{"formula": "orthorhombic Rb3AuBr2", "sg": "Immm", "xc": "DD-r²SCANH", "theoretical lowest direct bandgap [eV]": 5.324}
{"formula": "tetragonal Fr2CaH4", "sg": "I4/mmm", "xc": "DD-r²SCANH", "theoretical lowest direct bandgap [eV]": 5.083}
{"formula": "orthorhombic ordered Rb0.5Na0.5Mg0.25Zn0.75As", "sg": "Fmm2", "case": "3 GPa", "xc": "DSH", "theoretical lowest direct bandgap [eV]": 1.468}
{"formula": "trigonal Al6PAs5", "sg": "P3m1", "xc": "DFT (PBEsol)", "theoretical lowest direct bandgap [eV]": 1.695}